Simulation summary

Nb7S8 in P3m1 / r²SCAN / 4d-projected local density of states at the Fermi level per eV per niobium atom 0.95 / 3p-projected local density of states at the Fermi level per eV per sulfur atom 0.15
SrRhPd2B in P4/mmm / r²SCAN / resistivity × MFP, worst axis 38.2 ×10⁻¹⁶ Ω m²